Calculated properties

1. PaSeBr (Pmmn): r²SCAN+rVV10 ΔH$_{f}$ -1.5 eV/atom